{"compound": "MgBa₂Te₂Cl₂", "space_group": "I4/mmm", "method": "r2SCAN", "calculated density [g/cc]": 4.076, "mean nearest-neighbor separation [Å]": 2.873, "lattice parameter a [Å]": 5.692, "unit-cell parameter c [Å]": 15.72, "Te-site bond length averaged over the 2 nearest neighbours [Å]": 2.846}